DFT-r2SCAN run on Al3GaO6 (Cm), -3% biaxial strain in the (010) plane finished: volume per atom = 9.3 Å³ per atom
DFT-r2SCAN run on Pb2YNbO6 (Fm-3m) finished: electron effective mass m* = 0.30 m₀
MACE-MPA-0 (machine-learned potential) run on YHfZr3AlN2 (P3m1), under an applied pressure of 5 GPa finished: volume per atom = 17.2 Å³ per atom
MACE-MPA-0 (machine-learned potential) run on SrZrN2 (R-3m) finished: minimum optical phonon frequency ω_min at the Γ point (imaginary modes negative) = 83.44 1/cm
SevenNet-0 (machine-learned potential) run on Cd3Al2SiO8 (Cm) finished: volume per atom = 11.6 Å³ per atom
DFT (LDA) run on HfTiO4 (I-4m2) finished: lattice constant a = 3.850 Å, c = 9.955 Å, mass density = 6.535 g/cc, mean nearest-neighbour distance = 1.963 Å; vs lab value: HfTiO4 (Pbcn): density = 7.21 g/cm³
DFT-PBE run on Ru4Ge3Sn (R3) finished: volume per atom = 15.4 Å³ per atom
DFT-PBEsol run on WMo (Ama2) finished: near-Fermi-level density of states (DOS, window half-width ≈ 0.2 eV) = 0.505 states/eV per atom